Computed values

Crystal; Case; Functional; Remark; Fluorine binding energy (positive when bound, relative to the free atom) for a charge-conserving reaction at q = +1 [eV]; Energy gain on capture of a free F atom (positive if bound), Fermi level at the a-InGaZnO4 conduction band minimum [eV]
an O vacancy with added F near the interface of amorphous SiO2 on amorphous InGaZnO4; 3.3 Å into the amorphous InGaZnO4 from interface 1; HISS; "one site in one model; includes a wider rearrangement of the stack; not checked against measurements"; 5.45; 5.06